the reactant complex of the gas-phase ligand exchange TaH(CH3)2Cl2 + BH3 → TaH2(CH3)Cl2 + BH2CH3, singlet by ωB97X-D3(BJ) -> B–C distance (bond formed in the reaction) 3.16 Å, boron-carbon bond order from Mayer analysis for the bond that the reaction forms 0.00